| compound | case | functional | remark | result |
|---|---|---|---|---|
| PdTe on 6H-SiC(0001) | - | r²SCAN with HSE06 band edges | this method failed its lab check | electron barrier 0.91 eV; hole barrier 2.00 eV |
| hexagonal C (0001)/GaSb (110) stack | - | r²SCAN+rVV10 | - | shortest distance across 3.69 Å; interface dipole -0.19 eV |
| P63mc MgTe(10-10) on Fm-3m RaF2(111) | - | r²SCAN+rVV10 | - | work of separation 0.82 J/m²; shortest distance across 1.90 Å; interface dipole 1.34 eV |
| SmRh (100)/ScN (100) stack | - | r²SCAN+rVV10 | this method failed a lab check: work of separation | work of separation 2.41 J/m² |
| B in place of Ge or Si at the interface of Si0.5Ge0.5 on Si(110) | 1.19×10¹⁴ per cm² | r²SCAN | the alloy is an ordered stand-in | energy relative to the main interface site (in place of Si, in the interior of Si) 0.22 eV; energy relative to the main interface site (in place of Si, in the fifth atomic layer of Si) 0.20 eV; energy relative to the main interface site (in place of Si, in the third atomic layer of Si) 0.16 eV; energy relative to the main interface site (in place of Si, in the first atomic layer of Si) 0.04 eV; energy relative to the main interface site (in place of Si, in the first atomic layer of Si0.5Ge0.5) 0.02 eV; energy relative to the main interface site (in place of Si, in the second atomic layer of Si0.5Ge0.5) 0.00 eV |
| film of Lu3Mg on a-SiO2 | - | r²SCAN with HSE06 band edges | a learned potential made the glass; doubtful | hole barrier 5.916 eV |
| GaSe (0001) (P63/mmc)/trigonal Si3N4 (10-10) | - | r²SCAN+rVV10 with HSE06 band edges | - | valence offset (film less substrate) 0.21 eV; conduction offset (film less substrate) -4.14 eV |
| K (100)/RuP2 (101) stack | - | r²SCAN+rVV10 | this method failed a lab check: work of separation | work of separation 1.28 J/m² |
| YNiSb (110)/NdScO3 (100) stack | - | r²SCAN+rVV10 | - | work of separation 1.20 J/m²; shortest distance across 2.05 Å; interface dipole 0.46 eV |
| 4H-SiC channel with an a-Si0.6Zn0.4O1.6 dielectric | - | r²SCAN with hybrid band edges | a learned potential made the glass | hole barrier 2.873 eV |
| GaAs (110)/AgInS2 (110) | - | r²SCAN+rVV10 with dielectric-dependent hybrid r²SCAN band edges | not checked against measurements | valence offset (film less substrate) 0.98 eV; conduction offset (film less substrate) 0.57 eV |
| AlInP2 (112) [zincblende (110)]/CoF2 (100) | - | r²SCAN+rVV10 with HSE06 band edges | - | valence offset (film less substrate) 2.43 eV; conduction offset (film less substrate) -0.35 eV |
| Rh(001) on SiO2(001) (α-cristobalite structure) | - | r²SCAN+rVV10 | - | spacing 1.52 Å |
| ScVO4 (100)/InGaSb2 (100) [zincblende (110)] stack | - | r²SCAN+rVV10 | - | work of separation 0.64 J/m²; shortest distance across 2.23 Å; interface dipole 0.40 eV |
| ScRu on Ge(001) | - | r²SCAN | - | interface energy -0.27 J/m² |
| YF3 (101)/CaF2 (111) stack | - | r²SCAN+rVV10 | - | work of separation 0.82 J/m²; shortest distance across 2.21 Å; interface dipole 0.55 eV |